{"compound": "V₂FePt", "space_group": "No. 123", "method": "DFT (r2SCAN)", "absorption cross section per unit volume of a small sphere in water from 400 to 700 nm [μm²/μm³]": 8.7, "absorption cross section per unit volume of a small sphere in water from 700 to 1350 nm [μm²/μm³]": 3.5}